Computed values

r2SCAN+rVV10 predicts that the reaction O-AlMe(OiPr)* + H → O-AlMe(OCMe2)* + H2 (hydrogen abstraction by a radical; following O-H* + AlMe2(OiPr) → O-AlMe(OiPr)* + CH4; the grafted Al is bonded to one O and one OH of the surface) on α-cristobalite SiO2(101) with 4.9 single Si-OH groups per nm² (1.63 nm² simulation cell) (remark: not checked against measurements) has an adsorption energy before reaction (negative if bound) of -0.09 eV, a reaction energy (from the separated reactants to the separated products) of -0.56 eV, a reaction energy (from the separated reactants to the adsorbed products, before desorption) of -0.63 eV and a desorption energy of the gaseous product of 0.07 eV.
RPBE//r2SCAN+rVV10 gives the etch step (*Si)2(*SiCl)SnCl + HCl(g) → (*Si)(*SiCl)SnCl2 + *SiH (HCl breaking the Sn-Si back bond; Sn in place of the reacting Si atom) on Si(100)-(2×1), with one Cl on each dimer atom (1.18 nm² cell) (remark: not checked against measurements) an adsorption energy before reaction (negative if bound) of 0.03 eV and a reaction energy (from the separated reactants to the product) of 0.94 eV.